First-principles data

compound & symmetry & functional & bulk elastic modulus [GPa] \\
\hline
Al5P4Sb & R3m & PET-OMAD-S (machine-learned potential) & 74 \\